Computed values

When MgTl2Se4 (space group R-3m) (on the lattice of MgIn2Se4) is calculated with r2SCAN+D3(BJ) (remark: without LO-TO splitting), the highest Γ-point phonon frequency is 264 1/cm. When Ag2Al (space group #139) is calculated with optB88-vdW (remark: without LO-TO splitting), the highest Γ-point phonon frequency is 191 1/cm. We ran optB88-vdW on antiperovskite AuCa3N ([001] axis strained by +2.4%, remaining dimensions unchanged) (remark: without LO-TO splitting) and found that its highest Γ-point phonon frequency is 341 1/cm. We ran r2SCAN on Cd2Mg4Te3S3 (space group #1) (remark: without LO-TO splitting) and found that its highest Γ-point phonon frequency is 346 1/cm. When Nb3Au2 (space group #139) (at a pressure of 3 GPa) is calculated with r2SCAN (remark: without LO-TO splitting), the highest Γ-point phonon frequency is 191 1/cm. When Cu2V (space group #71) is calculated with MACE-MPA-0 (machine-learned potential) (remark: without LO-TO splitting), the highest Γ-point phonon frequency is 227 1/cm. We ran r2SCAN on NiPd2Ta (space group #123) (remark: without LO-TO splitting) and found that its highest Γ-point phonon frequency is 221 1/cm. When AlGa2PBi2 (space group #119) is calculated with PBEsol (remark: without LO-TO splitting), the highest Γ-point phonon frequency is 322 1/cm. We ran PBEsol on SnBaF6 (space group #225) ((001) plane strained biaxially by -0.8%) (remark: without LO-TO splitting) and found that its highest Γ-point phonon frequency is 592 1/cm. When ordered ZnS0.8Te0.2 (space group #156) is calculated with PET-OMAD-S (machine-learned potential) (remark: without LO-TO splitting), the highest Γ-point phonon frequency is 339 1/cm. We ran r2SCAN on Ti2N2O (space group #12) (remark: without LO-TO splitting) and found that its highest Γ-point phonon frequency is 698 1/cm. When GaB2As3 (space group #156) is calculated with PBEsol (remark: without LO-TO splitting), the highest Γ-point phonon frequency is 658 1/cm.